{"formula": "hexagonal BAs", "sg": "P63/mmc, #194", "case": "nanosheet, 2 layers", "xc": "HSE06 hybrid DFT", "VBM depth below vacuum [eV]": 5.25}